Computed values

La₅ZnPb₃ (P6₃/mcm); r²SCAN; bulk modulus: 49 GPa
PtPd₂Ge₄ (11-20) surface (R-3m), d_slab = 9.8 Å; HSE (remark: doubtful: it includes the strain energy of another functional's geometry); surface energy: 0.97 J/m²
kaliochalcite (KH₃Cu₂S₂O₁₀), Li_Cu, substituted fraction x = 1/4; GGA-PBEsol (remark: doubtful); substitution energy: -2.82 eV
NaCd₂InS₄ (100) surface (I-42m), d_slab = 6.0 Å; HSE; calculated band gap: 2.51 eV
In2MnZr2S6 (C2/m), neutral Zr vacancy, 33-atom cell; r²SCAN (remark: not the ground state; doubtful: the moment doesn't fit the electron count, so bands are partly filled on this k-mesh); net spin moment of the cell: 11.22 μB; largest spin moment on one atom: 4.084 μB
Mg₂La₃In₄ (110) surface (C2/m), d_slab = 9.0 Å; PET-MAD-S 1.6 (machine-learned potential); surface energy: 0.86 J/m²
WIr₂Al, (110)-oriented slab, ~10 Å thick, outermost Al replaced by Ag; optPBE-vdW; work function: 5.17 eV
PbSe₂ (lead diselenide) (I4/mcm), As_Se, substituted fraction x = 1/16; DFT-LDA; calculated gap between filled and empty levels: 0.000 eV